{"formula": "magnesium dimolybdate", "sg": "P21/c", "case": "negative charge carriers (e⁻)", "xc": "r2SCAN with spin–orbit coupling", "thermopower S with 1e+18 carriers/cm³ at 300 K [uV/K]": -704, "thermopower S with 1e+19 carriers/cm³ at 300 K [uV/K]": -506, "thermopower S with 1e+20 carriers/cm³ at 300 K [uV/K]": -310, "thermopower S with 1e+21 carriers/cm³ at 300 K [uV/K]": -124}
{"formula": "GaAlSe3", "sg": "Cmc21", "xc": "r2SCAN+rVV10 and r2SCAN", "elastic tensor component C44 [GPa]": 5.0, "elastic tensor component C55 [GPa]": 36.7, "elastic tensor component C66 [GPa]": 15.6}
{"formula": "CdZnSi2As4", "sg": "I-4", "case": "negative charge carriers (e⁻)", "xc": "HSE06 with spin–orbit coupling", "thermopower S with 1e+18 carriers/cm³ at 300 K [uV/K]": -233, "thermopower S with 1e+19 carriers/cm³ at 300 K [uV/K]": -127, "thermopower S with 1e+20 carriers/cm³ at 300 K [uV/K]": -94, "thermopower S with 1e+21 carriers/cm³ at 300 K [uV/K]": -43}
{"formula": "lanthanum aluminium oxide", "sg": "Cmcm", "case": "calculated at 600 K", "xc": "r²SCAN", "cutoff frequency for 50% of the phonon heat transport in 100 nm grains [cm⁻¹]": 63, "cutoff frequency for 90% of the phonon heat transport in 100 nm grains [cm⁻¹]": 385}